Calculated properties

MoSi<sub>2</sub> deposited by thermal ALD (MoO<sub>2</sub>Cl<sub>2</sub> pulse, then SiH<sub>4</sub> pulse) on Mo/Si-terminated tetragonal MoSi<sub>2</sub>(110), doses: 10 Pa for 2 s then 100 Pa for 10 s, with 5 s purges by a mean-field microkinetic model on r2SCAN+rVV10//rev-vdW-DF2 (worse than guessing on published processes) (remark: this model missed its lab check; some by-products' volatility is assumed; no growth of MoSi2, with solid SiO2 favoured; that may be false, as this functional puts deposition too far uphill; not yet steady) -> net growth per cycle (GPC) of Mo at 200 °C 0.015 atoms/nm², net growth per cycle (GPC) of Si at 200 °C 0.030 atoms/nm²